r2SCAN (VASP) run on SiC in P63mc, interstitial He at the double Shockley stacking fault (6,2) on (0001), 4H polytype, Zhdanov numbers counted towards the Si face, charge 0 finished: Bader charge of He at the lowest-energy site near the middle of the fault = -0.1 e, shortest He-Si bond length on the energetically lowest site close to the fault's centre = 1.943 angstrom
r2SCAN+rVV10 run on amorphous phase of GeO2, one He atom, at rest in the lowest-energy site of one cell, centered 3.09 Å from the nearest atom of the pristine glass, shortest contact He–O 3.08 Å (remark: a learned potential made the glass) finished: q_Bader(He) = -0.01 e, maximum host-atom displacement = 0.03 angstrom, strain energy E_strain of the host glass = 0.00 eV
r2SCAN+rVV10 run on amorphous phase of Y2Si2O7, one He atom, at one cell's bottleneck, in a ring of 2 Y, 2 Si and 4 O atoms, centred 1.42 Å from the nearest atom of the undisturbed glass, closest contact He to O 2.04 Å, at the transition state (remark: a learned potential made the glass; bonds of the glass change) finished: q_Bader(He) = -0.04 e, maximum host-atom displacement = 2.15 angstrom, strain energy E_strain of the host glass = 0.55 eV, residual strain energy E_strain after removing the gas = 0.04 eV
r2SCAN+rVV10 run on amorphous phase of TiSi2O6, one He atom, at one cell's bottleneck, in a ring of 3 Ti, 4 Si and 7 O atoms, centred 2.07 Å from the nearest atom of the undisturbed glass, closest contact He to O 2.25 Å, at the transition state (remark: a learned potential made the glass) finished: q_Bader(He) = -0.02 e, maximum host-atom displacement = 0.28 angstrom, strain energy E_strain of the host glass = 0.07 eV
r²SCAN run on W in Pm-3n, He–vacancy complex, energetically preferred W site, 14 W in the coordination shell of He finished: He Bader charge = -0.11 e, helium atomic volume V from Bader partitioning = 5.0 Å3
r2SCAN+rVV10 run on amorphous phase of La2O3, one He atom, at rest in the lowest-energy site of one cell, centered 2.68 Å from the nearest atom of the pristine glass, shortest contact He–O 2.75 Å (remark: a learned potential made the glass) finished: q_Bader(He) = -0.04 e, maximum host-atom displacement = 0.08 angstrom, strain energy E_strain of the host glass = 0.01 eV
r²SCAN run on tungsten carbide (WC) in P-6m2, interstitial helium (He_i) diffusion, highest saddle point on the [001] migration path, He adjacent to 3 C and 6 W finished: He Bader charge = -0.18 e, helium atomic volume V from Bader partitioning = 2.8 Å3
r2SCAN+rVV10 run on amorphous phase of In2O3, one He atom, at one cell's bottleneck, in a ring of 4 In and 4 O atoms, centred 1.41 Å from the nearest atom of the undisturbed glass, closest contact He to In 2.17 Å, at the transition state (remark: a learned potential made the glass; bonds of the glass change) finished: q_Bader(He) = -0.04 e, maximum host-atom displacement = 0.99 angstrom, strain energy E_strain of the host glass = 0.62 eV
r²SCAN run on tantalum nitride (TaN) in P-62m, point defect He_i, other low-energy He position, 1 Ta + 3 N coordination, distance to nearest ideal Ta site 1.57 Å finished: He Bader charge = -0.14 e, helium atomic volume V from Bader partitioning = 3.1 Å3